Computed values

Formula	System	Functional	Remark	Segregation energy from the film's middle (negative if favorable) [eV per La]
unsupported (001) nanosheet comprising 6 cationic layers of orthorhombic Pca21-Hf$_{0.5}$Zr$_{0.5}$O$_{2}$	polar axis c, Hf and Zr in alternate planes, 1×2 cell, with 2 × (OH⁻ added on the positive face and H⁺ added on the negative face), doped with 1 La for Hf and 1 interstitial H per 53 Å² cell, dopants in the outermost cation layer at the polarization's positive face	r2SCAN+rVV10	this method missed its lab check; includes a lasting rearrangement of the host with the dopants in the middle	-1.992
free-standing (101) slab of tetragonal (P42/nmc) ZrO$_{2}$ with 6 cation layers	bare slab with 2 La replacing surface-layer Zr and 1 oxygen vacancy per 45 Å² in-plane cell, indices in the 3.6 × 3.6 × 5.2 Å basis	one-shot HSE06 on r2SCAN+rVV10 orbitals and geometries	the same calculation in r2SCAN+rVV10 missed its lab check; the doped film is only metastable with the dopants in the middle	-1.056
unsupported (001) nanosheet comprising 6 cationic layers of orthorhombic Pca21-HfO$_{2}$	polar axis c, 1×2 cell, with 2 × (OH⁻ added on the positive face and H⁺ added on the negative face), doped with 1 La for Hf and 1 interstitial H per 52 Å² cell, dopants in the outermost cation layer at the polarization's positive face	r2SCAN on r2SCAN+rVV10 geometries	the same calculation in r2SCAN+rVV10 missed its lab check; includes a lasting rearrangement of the host	-1.937